DFT results

Ga2NP, thin (110)-oriented layer, film thickness ~9 Å, plane indexed on the ordered lattice, Sb replacing the outermost P atoms by DFT-r2SCAN -> CBM depth below vacuum 3.67 eV
monoclinic silver zinc gallium sulfide (AgZnGaS3) (space group Cm), (010) surface, slab thickness = 5.7 Å by HISS -> CBM depth below vacuum 3.64 eV